Rb2Ag2TiSe4 in C222 was studied in r2SCAN+rVV10, where its electron effective mass along a equals 0.81 m₀, its electron mass parallel to the b-axis equals 1.1 m₀ and its c-axis electron effective mass equals 1.2 m₀.

CsBeCrSe3 in Cmcm was studied in r2SCAN+rVV10, where its c-axis electron effective mass equals 0.35 m₀ and its electron effective mass along a equals 4.5 m₀.

Within r2SCAN+rVV10, monoclinic CdCs2Np3S8 in Cm is found to have an electron mass parallel to the b-axis of 41 m₀.

triclinic C20H32O2Si4 in P-1 was studied in r2SCAN+rVV10, where its electron effective mass at 10° from [101] equals 12 m₀, its effective electron mass at 25° to the a* axis equals 16 m₀ and its electron effective mass m_e* (19° off the b-axis) equals 39 m₀.

trigonal Ca10O24P6S in P-3 was studied in r²SCAN, where its m_n* parallel to the (001) plane equals 1.4 m₀ and its c-axis electron effective mass equals 0.60 m₀.

Within r²SCAN, tetragonal CaLa2N4Th in I4/mmm is found to have a m_n* parallel to the (001) plane of 0.27 m₀ and a c-axis electron effective mass of 1.7 m₀.

Within r²SCAN, tetragonal GeLa2O8W in I-4 is found to have a m_n* parallel to the (001) plane of 2.0 m₀.

Within r²SCAN, monoclinic AgGdS3Sr in C2/m is found to have an electron mass parallel to the b-axis of 0.35 m₀, a c-axis electron effective mass of 0.39 m₀ and an effective mass of electrons normal to the (100) plane of 1.2 m₀.

Within r2SCAN+rVV10, triclinic C17H11N3 in P-1 is found to have an effective electron mass at 15° to the a* axis of 4.5 m₀, an electron effective mass at 7° from [011] of 5.0 m₀ and an electron effective mass at 18° from [01−1] of 7.2 m₀.

triclinic Li3Mn2O5 in P-1 was studied in r2SCAN+U, where its electron effective mass m_e* (10° off the b-axis) equals 1.8 m₀ and its effective electron mass at 15° to the a* axis equals 2.9 m₀.

monoclinic Ag3Cd2Cl8 in C2/m was studied in r2SCAN+rVV10, where its electron mass parallel to the b-axis equals 3.5 m₀ and its electron effective mass at 7° from [101] equals 22 m₀.

Within r2SCAN+rVV10, hexagonal MoSe6W2 in P-6m2 is found to have a m_n* parallel to the (001) plane of 0.62 m₀ and a c-axis electron effective mass of 1.2 m₀.